First-principles data

amorphous InGaZnO4 of low density (4.75 g/cm³), O atom (bonded to 1 In, 1 Ga and 1 Zn at 1.78 to 2.07 Å), defect-free, quenched sample 3 by HSE06 on r2SCAN geometries (remark: such values missed their lab check; a learned potential made the glass; the sign means little, as η is near 1) -> electric quadrupole coupling constant C_Q of the O-17 nucleus 4.98 MHz
amorphous oxide with a metal composition of In:Ga:Zn = 2:1:3, O atom (bonded to 4 In; 3.76 Å from the defect) at an O vacancy holding two H (charge 0; as two H on metals; the missing O was bonded to 1 In and 2 Zn; nearest metals Zn at 2.2 Å, In at 2.2 Å, Zn at 2.4 Å, In at 2.9 Å and Zn at 3.2 Å) by DFT (r2SCAN) (remark: such values missed their lab check; a learned potential made the glass) -> electric quadrupole coupling constant C_Q of the O-17 nucleus -1.77 MHz, quadrupole asymmetry parameter η 0.56